At the PBE+rVV10L level, WPBr (space group P-6m2) shows a near-Fermi-level density of states (DOS, window half-width ≈ 0.2 eV) of 0.824 states/eV per atom.